Calculated properties

Crystal; Symmetry; Case; Theory; Result
monoclinic Au4Pd2Ti; C2/m, no. 12; -; DFT (r2SCAN); mean atomic volume 16.3 Å3/atom
cubic MnMg6O8; Fm-3m, no. 225; Na at the Mg position, 4.17% Na doping; DFT (r2SCAN); "lattice parameter a 8.387 Å; ⟨d_NN⟩ (dopant site, 6-fold coordination) 2.203 Å; relative change in volume per atom 0.865 %"